compound  system  theory  remark  result
amorphous HfO2 with 6.7 OH/nm²  reaction O-H* + ZrCl4 → O-ZrCl3* + HCl (first ligand exchange), 1.19 nm² cell  r2SCAN+rVV10  not checked against measurements; one patch of a glass that a learned potential made  E_ads before reaction (negative = bound) -2.75 eV; E(separated products) − E(separated reactants) -1.43 eV; reaction energy ΔE, separated reactants → separated products, at the most favorable site found -1.50 eV; E(adsorbed products) − E(separated reactants), before desorption -1.44 eV; product desorption energy 0.02 eV
fluorinated bixbyite In2O3(111) with 3.4 F/nm²  ligand transfer F* + BCl3 → Cl* + BFCl2, which hands Cl to a top In atom (originally bonded to 3 O and 3 F), 1.78 nm² cell  rev-vdW-DF2//r2SCAN+rVV10  not checked against measurements  E_ads before reaction (negative = bound) -1.47 eV; energy of reaction between the separated reactants and the separated products -0.92 eV; energy of the adsorbed products relative to the separated reactants, before desorption -1.07 eV; E_des of the gaseous product 0.15 eV
Si(111) with one F on each top Si atom  etch step (*Si)3Si• + IF5(g) → (*Si)3SiF + IF4(g) (the dangling bond taking F from IF5), 1.15 nm² cell  HSE06-D3(BJ)//r2SCAN+rVV10 with a ωB97M-V cluster correction  not checked against measurements  E_ads before reaction (negative = bound) -0.36 eV; energy of reaction between the separated reactants and the separated products -1.78 eV; energy of the adsorbed products relative to the separated reactants, before desorption -1.92 eV; E_des of the gaseous product 0.14 eV
OH-covered SiO2 (101) surface (α-cristobalite model) with 4.9 (Si-O)3Si-OH groups per nm²  etch step (*O)3SiF + HF(g) → (*O)2SiF2 + *OH (HF breaking the Si-O back bond, with a neighbouring group of the surface as the proton's relay), 1.63 nm² cell  ωB97M-V//r2SCAN+rVV10  not checked against measurements  E_ads before reaction (negative = bound) -0.61 eV; reaction energy from the separated reactants to the product 0.28 eV; ΔE_rxn (separated reactants → product, most favourable site found) -0.41 eV